Task: estimate the GGA-PBEsol result for a cadmium-on-aluminum substitution (site 3 of 3) in Al₃GaAs₄ in R3m (substitution level 1/12) (remark: doubtful: it includes the strain energy of another functional's geometry).
Answer: energy of substitution 1.46 eV

Task: estimate the GGA-PBE result for the (111) facet of Mo in Im3̄m (5.5 Å thin film).
Answer: average nearest-neighbour interatomic distance 2.526 angstrom, slab thickness between the outermost nuclei 3.968 angstrom and shortest interatomic contact 2.502 angstrom

Measurements on SiC (cubic, beta, F-43m) find a formation enthalpy of -65.3 kJ/mol (298.15 K).
Task: estimate the GGA-PBE result for wurtzite SiC (remark: doubtful: it includes the strain energy of another functional's geometry).
Answer: ΔHf -0.27 eV/atom

Q: What does GGA-PBE give for NbZr₂Sr₃O₉ in P3̄m1?
A: The computed E_gap is 0.00 eV.

Q: What does PBE+D3(BJ) give for a sheet of In2SeS in R3m (3 layers)?
A: The cleavage energy is 0.32 J/m².

When SiO2 (amorphous) is measured, the ionisation energy is 9.4 eV.
Q: What does GGA-PBE give for the (001) facet of stishovite (SiO₂) (4.0 Å thin film)?
A: The valence band maximum below the vacuum level is 6.90 eV.

Q: What does GGA-PBE give for the (010) facet of TiSiO₄ in Pmn2₁ (9.0 Å thin film)?
A: The valence band maximum below the vacuum level is 7.57 eV.

Q: What does vdW-DF2 give for a nitrogen-on-oxygen substitution (6-fold site) in Nb₂SrBa₃O₉ in P3̄m1 (substitution level 1/18)?
A: The net μ_spin per cell is 1 μ_B and the maximum local spin moment is 0.672 μ_B.